Q: What does r2SCAN meta-GGA give for In3Sc5 (space group Cmmm)?
A: The energy of formation is -0.4 eV/atom.

Task: estimate the r2SCAN+rVV10 result for ScY3Sb2 (space group Immm).
Answer: energy of formation -1.0 eV/atom

Task: estimate the r2SCAN meta-GGA result for TiMg3SrN4 (space group I4_1/a).
Answer: energy of formation -1.3 eV/atom

Task: estimate the r2SCAN meta-GGA result for IrRhCrMo (space group Pmmm).
Answer: energy of formation -0.2 eV/atom

Task: estimate the r2SCAN meta-GGA result for Ir2InBa3O9 (space group P6_3/mmc).
Answer: energy of formation -2.0 eV/atom

Q: What does r2SCAN+rVV10 give for K3SrCe2S6 (space group C2/m)?
A: The energy of formation is -2.1 eV/atom.

Q: What does r2SCAN meta-GGA give for ZnPt8Y3 (space group R3m)?
A: The energy of formation is -1.0 eV/atom.

Task: estimate the r2SCAN meta-GGA result for BiPd6Fe (space group P4/mmm).
Answer: energy of formation -0.2 eV/atom

Q: What does r2SCAN meta-GGA give for 12L-perovskite Ir3CeBa4O12?
A: The energy of formation is -2.3 eV/atom.

Task: estimate the r2SCAN+U result for UCrLaO6 (space group P-31c).
Answer: energy of formation -3.2 eV/atom

Task: estimate the r2SCAN+rVV10 result for MgAgCsTe2 (space group I-4m2).
Answer: energy of formation -0.9 eV/atom

Q: What does r2SCAN+rVV10 give for La4ON2 (space group R-3m)?
A: The energy of formation is -1.8 eV/atom.

Q: What does r2SCAN meta-GGA give for MgAu6Sn (space group P4/mmm)?
A: The energy of formation is -0.2 eV/atom.

Task: estimate the r2SCAN meta-GGA result for CeNiAl4 (space group Cmcm).
Answer: energy of formation -0.6 eV/atom

Q: What does r2SCAN meta-GGA give for Au10SrGe2 (space group Fmmm)?
A: The energy of formation is -0.1 eV/atom.

Task: estimate the r2SCAN meta-GGA result for GaCo2MnC (space group P4/mmm).
Answer: energy of formation 0.0 eV/atom

Q: What does r2SCAN meta-GGA give for SnKCsO3 (space group C2/c)?
A: The energy of formation is -1.8 eV/atom.

Q: What does r2SCAN meta-GGA give for Zn3HgCs2F12 (space group C2/m)?
A: The energy of formation is -2.3 eV/atom.

Task: estimate the r2SCAN meta-GGA result for ZnSc3N (space group Imma).
Answer: energy of formation -1.1 eV/atom

Q: What does r2SCAN meta-GGA give for GaRh2BaP (space group I4mm)?
A: The energy of formation is -1.0 eV/atom.

Task: estimate the r2SCAN meta-GGA result for AgSn4P6O24 (space group P-1).
Answer: energy of formation -2.1 eV/atom

Q: What does r2SCAN+U give for CeTl2CsF6 (space group P2_1/c)?
A: The energy of formation is -3.1 eV/atom.

Q: What does r2SCAN meta-GGA give for Al9Mg4CuSi9O36 (space group P2)?
A: The energy of formation is -3.1 eV/atom.

Q: What does r2SCAN meta-GGA give for Ba3Ru2TaO9 (space group P63/mmc)?
A: The energy of formation is -2.5 eV/atom.